First-principles data

formula	space group	case	functional	result
CsHF	C2/m	-0.75% uniaxial strain along [100]	DFT-PBEsol	longest H bond length in the first coordination shell 0.773 Å; average lateral strain 0.111 %
CuC2NH2Br	P-1	under biaxial strain of +1.2% in the (010) plane	r²SCAN+D3(BJ)	longest H bond length in the first coordination shell 1.083 Å
K2CaH3F	Immm	under biaxial strain of -1% in the (001) plane	DFT-HSE06	longest H bond length in the first coordination shell 2.303 Å; lattice strain Δd/d_0 of the (001) planes 0.555 %
H5NCl2	Imm2	at 4 GPa	HSE06+D3	longest H bond length in the first coordination shell 1.330 Å; change in cell volume -16.05 %
HSbS2	C2/m	under biaxial strain of +0.8% in the (010) plane	r²SCAN+D3(BJ)	longest H bond length in the first coordination shell 1.351 Å; lattice strain Δd/d_0 of the (010) planes -0.199 %
SrCuH3	Cmc21	-	DFT-r2SCAN	longest H bond length in the first coordination shell 1.665 Å